Formula, Symmetry, Functional, Result
tetragonal Ba3ScZr2O8F, "P4mm, #99", HSE06, calculated least direct gap 4.55 eV; density 5.92 g/cm³; energy above competing phases 28 meV/atom
Na5SbO5, C2/c, HSE06, calculated least direct gap 3.40 eV